Calculated properties

Calculations on a 5-layer stack of MoS2 in AbA BaB CbC BaB AbA stacking (atomic planes listed from the bottom, A/B/C for anions and a/b/c for cations) with DFT (LDA) (remark: not checked against measurements) yield an a (constrained to the monolayer lattice constant aML) of 3.120 Å, a potential step ΔV (upper minus lower vacuum) of 0.0 mV and an out-of-plane polarization P_2D (positive upward) of 0.000 pC/m. With rev-vdW-DF2, we obtain for a parallel-aligned WS2 bilayer undergoing in-plane interlayer translation from AbA BcB to AbA CaC registry (out-of-plane pressure of 0.5 GPa, stacking labeled bottom to top, anions in uppercase) (remark: not checked against measurements) an a (constrained to the monolayer lattice constant aML) of 3.170 Å, a change in the potential step ΔV = V(vacuum above) − V(vacuum below) of 138.8 mV, a switchable out-of-plane polarization P_2D (half the absolute change in dipole per area) of 0.614 pC/m, a monolayer 2D elastic constant C11 of 150.3 N/m and a monolayer 2D elastic constant C12 of 31.2 N/m. Calculations on a 6-layer stack of BN in Ab Bc Ca Ab Bc Ca stacking (atomic planes listed from the bottom, A/B/C for anions and a/b/c for cations) with r²SCAN+rVV10 yield an a (constrained to the monolayer lattice constant aML) of 2.498 Å, a potential step ΔV (upper minus lower vacuum) of 613.4 mV and an out-of-plane polarization P_2D (positive upward) of 5.431 pC/m. Calculations on 5-layer WSe2 with AbA CaC AbA CaC AbA stacking (atomic planes listed from the bottom, A/B/C for anions and a/b/c for cations) with optB86b-vdW (remark: not checked against measurements) yield an a (constrained to the monolayer lattice constant aML) of 3.297 Å, an interlayer binding energy per unit area per interface of 24.82 meV/Å², a potential step ΔV (upper minus lower vacuum) of 0.0 mV and an out-of-plane polarization P_2D (positive upward) of 0.000 pC/m.